Calculated properties

Task: estimate the LAK on r2SCAN geometries result for an O atom (bonded to 1 In and 2 Zn; 3.53 Å from the defect) at interstitial H (charge +1; as a hydroxyl; nearest metals Zn at 2.7 Å, Zn at 2.7 Å, Zn at 2.7 Å, Zn at 3.5 Å and In at 3.8 Å) in low-density a-InGaZnO4 (ρ = 5.24 g/cm³) (remark: such values missed their lab check; a learned potential made the glass).
Answer: ¹⁷O QCC (C_Q) 4.43 MHz